Al<sub>3</sub>CuNiPt (space group P3m1), under uniaxial strain of +1.2% in the [1-100] direction
functional: HSE06 hybrid DFT
DOS near E<sub>F</sub> (about ±0.2 eV): 0.189 states/eV per atom
stress along the uniaxial loading direction (positive for tension): 1.881 GPa

Pd<sub>3</sub>Pt<sub>4</sub>Si (space group I4/mmm), [110], [001] shear strain component = +2.25%
functional: TASK
DOS near E<sub>F</sub> (about ±0.2 eV): 0.919 states/eV per atom

SnCuLu (space group P6<sub>3</sub>mc)
functional: HSE06 hybrid DFT
V/N: 21 Å³ per atom

Al<sub>4</sub>Ga<sub>3</sub>InN<sub>8</sub> (space group R3m)
functional: r2SCAN meta-GGA
E<sub>f</sub>: -1.0 eV/atom

PbRaSeO<sub>6</sub> (space group P312)
functional: r2SCAN meta-GGA
calculated density: 6.911 g/cm³
mean nearest-neighbour (NN) spacing: 1.964 Å
lattice parameter a: 5.360 Å
lattice parameter c: 5.873 Å
mean distance d<sub>avg</sub> of the 6 nearest atoms from the Se site: 1.819 Å

TiNb2 (space group P63/mmc)
functional: HISS
remark: doubtful: the cell and its end members may not have kept one structure
mixing energy relative to Ti and Nb in the P6/mmm structure: 9.806 meV/atom

GaRhHf<sub>2</sub> (space group P4/mmm)
functional: DFT-LDA
computed electronic band gap: 0.0 eV

Cd3MgSe3Te (space group P3m1)
functional: r2SCAN meta-GGA
V/N: 30 Å³ per atom

AlW (space group Pm-3m)
functional: HSE06 hybrid DFT
computed electronic band gap: 0.0 eV

L11 CuAu
functional: AM05
bulk resistivity × MFP, basal plane: 7.538 10⁻¹⁶ Ω m²
ρλ figure of merit for c-axis transport: 8.173 10⁻¹⁶ Ω m²

Si<sub>6</sub>GeCSn<sub>4</sub> (space group C2), +2.4% equibiaxial strain in (001)
functional: PET-MAD-S 1.6 (machine-learned potential)
softest optical mode frequency at q = 0 (negative if unstable): 79.84 1/cm

Na<sub>2</sub>RbCs<sub>3</sub>P<sub>2</sub> (space group P3m1)
functional: SevenNet-l3i5 (machine-learned potential)
V/N: 38 Å³ per atom

SnCaSr (space group F-43m)
functional: PBEsol0
remark: without LO-TO splitting
highest phonon wavenumber at q = 0 (without LO–TO splitting): 154 1/cm

InKSiGeO<sub>6</sub> (space group C2)
functional: GGA-PBEsol
S-wave velocity of the polycrystalline material: 3.315 km s⁻¹
Debye temperature Θ<sub>D</sub> from the average sound velocity: 469.0 K

Fr2AsIBr4 (space group I4mm)
functional: r2SCAN+SOC
computed electronic band gap: 2.6 eV

beta-MoB (space group Cmcm), -0.8% equibiaxial strain in (001)
functional: MACE-MPA-0 (machine-learned potential)
softest optical mode frequency at q = 0 (negative if unstable): 182.2 1/cm

B2 MgLa (space group Pm-3m)
functional: AM05
DOS near E<sub>F</sub> (about ±0.2 eV): 0.970 states/eV per atom
average band velocity magnitude at E<sub>F</sub>: 3.872 10⁵ m/s

SnSi<sub>5</sub>C<sub>6</sub> (space group P31m)
functional: mBEEF
electron effective mass: 0.39 m_0

ordered Cd<sub>0.25</sub>Hg<sub>0.75</sub>O (space group Pm), +2% equibiaxial strain in (010)
functional: optB86b-vdW
elastic strain energy: 4.366 meV/atom
average in-plane normal stress (+ tensile, − compressive): 2.213 GPa

Ga<sub>5</sub>InSb<sub>6</sub> (space group P3m1), -2% equibiaxial strain in (10-10)
functional: PET-OMat-S (machine-learned potential)
remark: without LO-TO splitting
highest phonon wavenumber at q = 0 (without LO–TO splitting): 214 1/cm

ZnMg<sub>5</sub>O<sub>6</sub> (space group P-6m2), external pressure of 8 GPa
functional: HSE06 hybrid DFT
computed lowest direct bandgap: 4.911 eV

CaPbF6 (space group Fm-3m), at 6 GPa
functional: GW (G0W0 from r2SCAN)
computed electronic band gap: 8.1 eV

Cd<sub>3</sub>ZnBa (space group I4mm)
functional: MS1
DOS near E<sub>F</sub> (about ±0.2 eV): 0.650 states/eV per atom

BeH<sub>2</sub> (space group I-42d), under uniaxial strain of -1.2% in the [100] direction
functional: GW (G0W0 from HSE06)
computed electronic band gap: 7.7 eV